Computed values

## orthorhombic Si$_{4}$C$_{3}$Ge [#38], Sb on the Ge site (SbGe), 1 in 4
r²SCAN results
electronic density of states near the Fermi level (within about 0.4 eV): 0.088 states/eV per atom

## ScSbSe3 [P21/m], sheet, 2 layers
HISS results
electron affinity χ: 4.36 eV